DFT-r2SCAN predicts that rhombohedral samarium oxide fluoride has a volume of 14.2 Å³/atom.
DFT-r2SCAN gives GeNb2O6 (space group C2/c) a volume of 12.7 Å³/atom.
r2SCAN+rVV10 gives InSb4Te7 (space group P-3m1) a volume of 32.2 Å³/atom.
DFT-r2SCAN predicts that CoAl2Cr3S8 (space group R3m) has a volume of 17.6 Å³/atom.
r2SCAN+U gives BaNiRuO6 (space group C2) a volume of 14.1 Å³/atom.
DFT-r2SCAN predicts that Bi10O24Se3 (space group C2, #5) has a volume of 15.5 Å³/atom.
r2SCAN+rVV10 predicts that Ge2Sb2Se5 (space group P-3m1) has a volume of 25.4 Å³/atom.
r2SCAN+U gives ZnFeIrO6 (space group P-31c) a volume of 10.6 Å³/atom.